Calculated properties

Task: estimate the DFT (r2SCAN) result for Ca1 Co1 Pd1 Si2 (I-4m2).
Answer: V_zz(Ca) -0.86 ×10²¹ V/m², asymmetry parameter η of the Ca EFG tensor 0.03, Ca NQCC (absolute value) 0.846 MHz, position of the highest-frequency peak in the calcium NQR spectrum 0.181 MHz, V_zz(Co) -1.52 ×10²¹ V/m² and asymmetry parameter η of the Co EFG tensor 0.01

Q: What does r²SCAN+rVV10 give for C10H18Cl4CoN2O2 (P-1)?
A: The V_zz(Co) is -0.82 ×10²¹ V/m², the asymmetry parameter η of the Co EFG tensor is 0.08, the Co NQCC (absolute value) is 8.32 MHz and the position of the highest-frequency peak in the cobalt NQR spectrum is 1.78 MHz.